{"compound": "rock-salt indium nitride(001) slab", "space_group": "No. 225", "system": "16.3 Å thick film", "method": "PBE", "remark": "doubtful: it includes the strain energy of another functional's geometry", "γ_surf [J/m^2]": 0.66}
{"compound": "orthorhombic CoPtGe2(100) slab", "space_group": "No. 31", "system": "7.2 Å thick film", "method": "revPBE", "remark": "doubtful: it includes the strain energy of another functional's geometry", "γ_surf [J/m^2]": 1.29}
{"compound": "orthorhombic MnCoPd2(110) slab", "space_group": "No. 47", "system": "6.7 Å thick film", "method": "PBE", "γ_surf [J/m^2]": 1.47}
{"compound": "cubic KF (potassium fluoride)", "space_group": "No. 225", "system": "(001) facet, 21.2 Å thick film", "method": "PBEsol", "γ_surf [J/m^2]": 0.19}